Formula; Symmetry; Case; Theory; Remark; Result
monoclinic ordered Mg0.5Zn0.5Se; Cm; -; PBEsol; -; "transverse speed of sound in a polycrystal 2.180 km/s; elastic Debye temperature 251.8 K"
fergusonite lanthanum orthoniobate; -; K_La, 1 in 4; DD-RSH-CAM; -; "calculated gap between filled and empty levels 0.000 eV; net spin moment of the cell 2 μB; largest spin moment on one atom 0.582 μB"
(110)-oriented orthorhombic Mg2ZnS2Se surface; Cmc21; 12.0 Å film; SCAN+rVV10; doubtful: it includes the strain energy of another functional's geometry; surface energy 0.59 J/m²
orthorhombic CaMgC3; Pmn21; -; PET-MAD-S 1.6 (machine-learned potential); -; formation energy -0.13 eV per atom
(11-20)-oriented trigonal Zr3MoAl2N2 surface; P3m1; 7.9 Å film; r2SCAN+D3(BJ)-ATM; -; surface energy 2.01 J/m²
tetragonal Y5ScAl4; P4/mmm; V_Sc^0, 40-atom cell; r2SCAN; doubtful: the result may have an error that comes from the set-up or the analysis; mean outward shift of the defect site's first shell of neighbours -0.062 Å
cubic TiNb3Co8Al4; Pm-3m; -; rSCAN; -; calculated band gap 0.00 eV
Al7As2Sb5; Cm; neutral Al vacancy (site 2 of 7), 42-atom cell; PBEsol; doubtful: the moment doesn't fit the electron count, so bands are partly filled on this k-mesh; "net spin moment of the cell 0.849 μB; largest spin moment on one atom 0.089 μB"
tetragonal Y2NbVSe8; I-4; -; vdW-DF; -; volume 27.8 Å³ per atom
monoclinic HfNb2Si2C5; Cm; Fe_Nb (site 2 of 2), 1 in 6; SCAN+rVV10; -; "density of states within about 0.4 eV of the Fermi level 0.261 states/eV per atom; spin polarisation near the Fermi level -13.96 %; net spin moment of the cell 4.141 μB; largest spin moment on one atom 3.172 μB"
LaIrIn4; Pmma; -; r2SCAN; -; "lattice constant a 8.459 Å; lattice constant b 4.465 Å; lattice constant c 7.497 Å; density 9.269 g/cm³; mean distance to the nearest neighbour 2.824 Å; shortest distance between two atoms 2.620 Å"
(101)-oriented tetragonal Fe5Co3Pd2 surface; P4/mmm; 10.8 Å film; r2SCAN; -; work function 4.08 eV
In2Ga2P3As; Cm; Cd substituting for In (next to 4 P), 1 in 8; HSE06; doubtful: it includes the strain energy of another functional's geometry; substitution energy 1.24 eV
BaSr2Ca4; P3m1; (11-20) surface, 6.0 Å film; HSE06; -; work function 2.61 eV
monoclinic Na2ThAg2Se4; C2/m; -; HISS; -; calculated band gap 2.35 eV
LaCrAs2; -; (11-20)-oriented film, about 8 Å thick (on the ordered crystal's own axes), with Y for the outermost La; PBEsol; -; "mean distance to the nearest neighbour 2.607 Å; height between the outermost atoms 6.154 Å; distance from a replaced site to the nearest atom of the rest of the film 2.744 Å"